La4Ga2Al4SnGe (Imm2) was studied in MACE-MPA-0 (machine-learned potential) (remark: doubtful: the cell and its end members may not have kept one structure), where its energy of mixing ΔE_mix (reference states: La2GaAl2Ge and La2GaAl2Sn, both in space group P-6m2) equals -1.476 meV per atom.